{"compound": "CH3* → CH2* + H* on CH3-precovered Ir(211) (8.2 CH3/nm²)", "system": "1.09 nm² cell", "method": "RPBE//rev-vdW-DF2", "remark": "the barrier may be too high, as the path starts above the reactants' lowest state", "barrier height from the adsorbed reactant to the transition state [eV]": 0.64, "transition-state destabilisation relative to the clean surface, both energies referenced to the gas (positive = less stable) [eV]": 2.17}
{"compound": "ligand dissociation step Rh(hfac)(CO)2(a) → Rh(CO)2(a) + hfac(a) at the (100) face of Rh", "system": "hfac: hexafluoroacetylacetonate", "method": "optB88-vdW//rev-vdW-DF2", "remark": "the same calculation in rev-vdW-DF2 missed its lab check; the saddle has no imaginary mode on a rigid slab; the barrier may be too low, as DFT didn't follow the whole path", "barrier height from the adsorbed reactant to the transition state [eV]": 0.90, "energy of the activated complex relative to the reactant in the gas phase [eV]": -3.33}
{"compound": "reaction Cu(hfac)(cod)* → Cu(cyclo[CH2CH2CHCHCH2CHCHCH])(hfac)* + H* on Al/Cu-terminated θ-CuAl2(101)", "system": "cod: 1,5-cyclooctadiene, hfac: hexafluoroacetylacetonate", "method": "optB88-vdW//rev-vdW-DF2", "remark": "the same calculation in rev-vdW-DF2 missed its lab check; it probably has a faster way to split; further bonds break past the saddle", "barrier height from the adsorbed reactant to the transition state [eV]": 1.24, "energy of the activated complex relative to the reactant in the gas phase [eV]": -1.44}
{"compound": "elementary step CH3CH2OH* → CH2CH2OH* + H* on the Ru(0001) surface precovered by 1.9 chd nm⁻²", "system": "1.59 nm² cell, chd: 1,3-cyclohexadiene", "method": "rev-vdW-DF2", "remark": "this method missed its lab check on clean surfaces' barriers", "barrier height from the adsorbed reactant to the transition state [eV]": 0.76, "activation barrier for the back reaction starting from separately adsorbed products [eV]": 0.90}
{"compound": "reaction Mo(PhMe)2* → Mo(cyclo[C(CH2)CHCHCHCHCH])(PhMe)* + H* on Mo(110) precovered with 1.1 PhMe per nm²", "system": "1.75 nm² cell", "method": "RPBE//rev-vdW-DF2", "remark": "the barrier may be far too high, as the path may not begin at the reactant's lowest pose; the reactant is unbound in this method, so this means little", "barrier height from the adsorbed reactant to the transition state [eV]": 0.55}
{"compound": "reaction Ni(CH2CHCH2)(Cp)* → Ni(CH2CHCH2)* + (Cp)* on Ni/Si-terminated NiSi(111) precovered with 4.3 I per nm²", "system": "1.16 nm² cell", "method": "rev-vdW-DF2", "remark": "this method missed its lab check on clean surfaces' barriers; the layer rearranges into a higher form than its reference, and a lower one may exist; DFT didn't follow the whole path", "barrier height from the adsorbed reactant to the transition state [eV]": 0.69}
{"compound": "reaction Hf(CpH)(NH2)Cl2* → Hf(CpH)Cl2* + NH2* on Hf/N-terminated HfN(100)", "method": "rev-vdW-DF2", "remark": "this method missed its lab check", "barrier height from the adsorbed reactant to the transition state [eV]": 0.79}